{"compound": "Pm-3m Ti3AlC(110) on Pnma CaSnO3(010)", "method": "r2SCAN+rVV10 with HSE06 band edges", "remark": "this method failed a lab check: a barrier's change between two metals on one substrate", "ΦBn [eV]": 0.44, "ΦBp [eV]": 3.76}
{"compound": "4H-SiC–a-La0.6Dy0.4O1.5 interface", "method": "r2SCAN with hybrid band edges", "remark": "a learned potential made the glass; 4f levels left out", "valence band step from La0.6Dy0.4O1.5 to 4H-SiC [eV]": 1.979}
{"compound": "Cd(0001) on Al-terminated Ti2AlN(0001)", "method": "r2SCAN+rVV10", "interfacial cleavage energy [J/m²]": 1.30, "effective work of adhesion min(W_sep, 2γ_metal) [J/m²]": 0.92, "wetting angle [degrees]": 0, "metal–substrate distance [Å]": 2.58}
{"compound": "zinc-blende BeTe(110)/tetragonal ZnGeAs2(110), lattice match 4", "method": "r2SCAN+rVV10 with HSE06 band edges", "remark": "this method missed its lab check", "valence band step from ZnGeAs2 to BeTe [eV]": -0.45, "conduction band step from ZnGeAs2 to BeTe [eV]": 0.91}
{"compound": "cubic AlP(110)/tetragonal CuGaSe2(110)", "method": "hybrid DFT (HSE06)", "remark": "this method missed its lab check", "conduction band step from CuGaSe2 to AlP [eV]": 0.20}
{"compound": "V in contact with 3C-SiC(110)", "method": "r2SCAN with HSE06 band edges", "remark": "this method failed its lab check", "ΦBn [eV]": 0.31, "ΦBp [eV]": 1.91}
{"compound": "AlAs1−xSbx (x = 0.6875)/AlxGa1−xSb (x = 0.9375) heterostructure grown on GaSb(001)", "method": "HSE06 + SOC", "conduction band step from AlAs0.3125Sb0.6875 to Al0.9375Ga0.0625Sb [eV]": 0.199, "valence band step from Al0.9375Ga0.0625Sb to AlAs0.3125Sb0.6875 [eV]": -0.143, "theoretical bandgap of AlAs0.3125Sb0.6875 [eV]": 1.368, "theoretical bandgap of Al0.9375Ga0.0625Sb [eV]": 1.423}
{"compound": "WB on AlN(10-10)", "method": "DFT (r2SCAN)", "specific interface energy γi [J/m²]": 2.57}